amorphous GeSe2, reaction Ge-Se + HBr → Ge-Br + H-Se of one molecule with one Ge-Se bond, at one 2.36 Å bond picked as typical, with the attacked Ge bonded to 4 Se, and the leaving Se to 2 Ge at an angle of 102° to the bond, with the molecule beside it, before it reacts by r2SCAN+rVV10 (remark: a learned potential made the glass) => Ge···Se separation of the attacked centre and the leaving atom 2.36 Å, r(Ge_attacked–Br_molecule) 3.60 Å, d(Br_molecule–H_transferred) 1.51 Å, distance between the leaving Se and the transferred H 3.78 Å